Formula; System; Functional; Remark; Quadrupole coupling C_Q of ¹⁷O [MHz]; Field-gradient asymmetry η
a-InGaZnO4 at a low density of 5.24 g/cm³; "O atom (neighbours Ga at 1.89 Å (which has 4 O), Ga at 1.96 Å (4 O), Ga at 2.01 Å (4 O); 1.77 Å from the defect) at an O vacancy (charge +2; the missing O was bonded to 2 Ga and 1 Zn; nearest metals Ga at 1.8 Å, Ga at 2.0 Å, Zn at 2.3 Å, Zn at 3.0 Å and Zn at 3.7 Å)"; HSE06 on r2SCAN geometries; "such values missed their lab check; a learned potential made the glass; includes a lasting rearrangement of the glass"; 6.57; 0.66